rev-vdW-DF2 run on indium oxyfluoride in Pmmn finished: calculated band gap = 1.43 eV
DD-r2SCANH with spin-orbit coupling run on Hg3BeTe4 in P-43m finished: calculated band gap = 0.66 eV
r2SCAN+rVV10 run on silicon dioxide in I-42d finished: calculated band gap = 6.57 eV; vs measured: SiO2 (amorphous, fused silica): band gap 9.0 eV (298 K)
HSE06 run on CuHf2N3 in R-3m finished: calculated band gap = 2.39 eV
r²SCAN run on Pt14IrMoS16 in Cm finished: calculated band gap = 0.59 eV
TASK run on NaRhSi2O6 in C2/c finished: calculated band gap = 2.16 eV
HSE06 run on Th2Ta2O9 in C2221 finished: calculated band gap = 4.95 eV
HSE06 run on KSbO2 in C2/c finished: calculated band gap = 2.82 eV